| crystal | space group | theory | result | expt. |
|---|---|---|---|---|
| Cl3CsNi | P6_3/mmc | r2SCAN+U+rVV10 | largest local spin moment inside an integration sphere 1.67 Bohr magnetons; energy difference E_non-AM − EAM between the most stable non-altermagnetic and altermagnetic orders -0.5 meV per magnetic atom | ordered moment = 1 μB (hexagonal, for Ni, 1.6 K) |
| BaCaCl8Pb2 | Pmmm | hybrid DFT (HSE06) | calculated energy band gap 4.3 eV | - |